Simulation summary

Calculations on strontium magnesium hydride (SrMgH4) (Cmc2_1) with HSE06 yield a theoretical least direct gap of 4.25 eV and a theoretical band gap with spin-orbit coupling of 3.70 eV.
Calculations on LiLaSnTe3 (P21/m) with r2SCAN+rVV10 yield a mean Bader charge (Li) of 0.87 e, a mean Bader charge (La) of 1.71 e, a mean Bader charge (Sn) of 0.75 e and a mean Bader charge (Te) of -1.11 e.
Calculations on intermetallic LaZn2Sn2 (I4/mmm) with r2SCAN yield a unscreened plasma energy of free electrons of 4.94 eV, a least unscreened plasma energy over polarisations of 4.18 eV, a lowest plasmon of 12.56 eV, a plasmonic quality −ε1/ε2 at 633 nm of 0.02, a sunlight absorbed by an opaque piece of 39 % and a daylight through a 10 nm film of 19 %.
Calculations on lanthanum palladium copper germanide (La2PdCuGe4) (Amm2) with r2SCAN yield a bulk modulus of 92 GPa.
Calculations on C8H7CuIN3 (P-1) with r2SCAN+rVV10 shifted to the HSE06 gap yield a theoretical onset above band gap of 0.05 eV, an onset of direct absorption at 10 per μm of 2.93 eV, a direct absorption at 589 nm of 0.00 per μm and an efficiency of an ideal solar cell 0.5 μm thick by direct absorption of 9.1 %.
With r2SCAN, we obtain for intermetallic La2Pt (Cmc2_1) an energy of formation of -0.88 eV/atom.
With r2SCAN, we obtain for sodium yttrium platinum oxide (Na3Y3PtO8) (R-3m) an energy of formation of -2.57 eV/atom.
With r2SCAN+rVV10, we obtain for C8H12FN7O3 (P-1) an energy above hull of 121 meV/atom, a cohesive energy of 4.72 eV/atom and a density of 1.70 g/cm³.
With r2SCAN + spin-orbit coupling, we obtain for Lu(OH)2Br (Pnma) a valence spin splitting of 0.00 meV, a valence spin splitting coefficient α of 0.00 eV Å, a conduction spin splitting of 0.00 meV and a conduction spin splitting coefficient α of 0.00 eV Å.
Calculations on Mo3Rh5 (Amm2) with r2SCAN yield a mean Bader basin volume (Mo) of 13.1 Å³ and a mean Bader basin volume (Rh) of 14.9 Å³.
Calculations on intermetallic BaMg4AgZn2 (R-3m) with r2SCAN yield a unscreened plasma energy of free electrons of 4.81 eV, a least unscreened plasma energy over polarisations of 2.41 eV, a lowest plasmon of 9.48 eV, a plasmonic quality −ε1/ε2 at 633 nm of 0.50, a sunlight absorbed by an opaque piece of 28 % and a daylight through a 10 nm film of 21 %.
With r2SCAN, we obtain for intermetallic Nb2NiRh (P4/mmm) a colour CIELAB (L*) of 84, a colour CIELAB (a*) of 2, a colour CIELAB (b*) of 7 and a colour CIELAB (C*) of 7.
With HSE06, we obtain for sodium manganese chloride (NaMn5Cl12) (C2/m) a theoretical band gap of 0.56 eV.
Calculations on neptunium zirconium sulfide (NpZrS4) (C2/m) with r2SCAN+rVV10 yield a hole mass (at 7° from c) of 2.4 m_e, a hole mass (along b) of 6.2 m_e and a hole mass (at 7° from the normal to the bc plane) of 10 m_e.
Calculations on barium yttrium gold silicide (BaYAuSi3) (Fmmm) with r2SCAN yield a states at Fermi level with spin-orbit coupling of 0.49 per eV per atom.
Calculations on iridium tin germanide (IrSnGe) (F-43m) with r2SCAN yield a theoretical band gap of 0.00 eV.